{"formula": "trigonal Al5InPSb5", "sg": "P3m1", "xc": "MACE-MPA-0 (machine-learned potential)", "cell volume per atom [Å3/atom]": 29.1}
{"formula": "tetragonal MoV2Ge2", "sg": "P4/mbm", "xc": "HSE06", "cell volume per atom [Å3/atom]": 14.1}
{"formula": "CsCl-type CsBr", "sg": "Pm-3m", "case": "-2.4% biaxial strain in the (110) plane", "xc": "HSE06", "cell volume per atom [Å3/atom]": 40.2}
{"formula": "LaMn2In2B", "sg": "P4/mmm", "xc": "PBEsol", "cell volume per atom [Å3/atom]": 17.5}